Computed values

When the reaction [C5H7O2]* + HfCl4 → Cl* + [C5H7O2]HfCl3* at a full inhibitor layer of acetylacetone (enol) (bound by Hacac + OH* → C5H7O2* + H2O; 3.3 per nm²) on a-HfO2 with an OH site density of 6.7 sites/nm² (1.19 nm² cell) is calculated with HSE06-D3(BJ)//r2SCAN+rVV10 (remark: not checked against measurements; in the adsorbed product the ligand only bridges to the surface; one patch of a glass that a learned potential made), the energy change of reaction from isolated reactants to adsorbed products is -2.03 eV.

We ran HSE06-D3(BJ)//r2SCAN+rVV10 on the reaction PH3(g) → PH2* + H* (dissociative adsorption) at neighbouring atoms of two dimers in one row (bare Ge and bare Ge) on clean Si(001)-2×1 (2.36 nm² cell) (remark: not checked against measurements; the path was followed in a higher electronic state) and found that its reaction energy ΔE, separated reactants → product is -1.51 eV.

When Ta(C2H5)F4* → TaF4* + C2H5* on Al-terminated Al3Ta(110) is calculated with rev-vdW-DF2 (remark: this method puts whole depositions too far uphill), the reaction energy with each species adsorbed separately is -0.10 eV.

When the reaction Ti(N(CH3)2)* + H* → Ti* + HN(CH3)2* on Si-terminated TiSi(210) (axes b < c < a) is calculated with optB88-vdW//rev-vdW-DF2 (remark: this method puts whole depositions too far uphill), the reaction energy with each species adsorbed separately is 0.57 eV.